Calculated properties

r²SCAN run on Hf3PbO (Cmcm, orthorhombic), -1% biaxial strain in the (010) plane finished: electronic density of states near the Fermi level (within about 0.2 eV) = 0.500 states/eV per atom, average in-plane normal stress (+ tensile, − compressive) = -1.974 GPa
r²SCAN run on FeIrPtGa (F-43m, cubic), on the lattice of FeIrNiGa finished: mean NN distance = 2.554 Å, mean bond length between the Pt site and its 8 nearest neighbours = 2.554 Å
PET-OMat-S (machine-learned potential) run on YInI (P-3m1, trigonal) (remark: doubtful: it includes the strain energy of another functional's geometry) finished: formation energy = -0.91 eV per atom
HSE run on body-centered cubic Al, at 10 GPa finished: electronic density of states near the Fermi level (within about 0.2 eV) = 0.330 states/eV per atom, mean Fermi speed = 18.32 10⁵ m/s
GGA-PBEsol run on Fe3RhPt2 (P3m1, trigonal) finished: electronic density of states near the Fermi level (within about 0.2 eV) = 1.380 states/eV per atom, spin polarisation of the electronic states near the Fermi level = -14.58 %, largest local spin magnetic moment μ_spin = 2.813 Bohr magnetons
GFN1-xTB (tight binding) run on B7N4P3 (I-4m2, tetragonal) (remark: doubtful) finished: harmonic mean of the directional hole effective masses = 0.519 m_e
r²SCAN0 run on C2I4O2Pt2 (C2/c, monoclinic), at 4 GPa finished: calculated minimum direct band gap = 3.224 eV
PET-MAD-S 1.6+D3(BJ) (machine-learned potential) run on ε-TeI4 finished: average volume per atom = 41.9 Å³/atom
HSE run on CoPtRh3Al3 (P4mm, tetragonal) finished: calculated band gap = 0.00 eV
HSE run on KNaBeGeCl6 (R3) finished: a-axis length = 6.815 Å, lattice constant c = 21.95 Å, mass density = 2.011 g/cm3, mean NN distance = 2.312 Å, minimum first-shell coordination distance d_min of Na = 2.868 Å, distance from Na to its farthest first-shell neighbor = 2.941 Å
TM run on Ta2NbWSe8 (Pmm2, orthorhombic), +4.5% biaxial strain in the (010) plane, other dimensions held finished: electronic density of states near the Fermi level (within about 0.4 eV) = 0.607 states/eV per atom
GGA-PBEsol run on Hf3In2 (R-3m, rhombohedral), at 0.5 GPa finished: reflectance at 589 nm = 51.03 %, refractive index at 589 nm = 3.481, extinction coefficient κ (λ = 589 nm) = 2.890, refractive index at 193 nm = 1.311, extinction coefficient κ (λ = 193 nm) = 2.252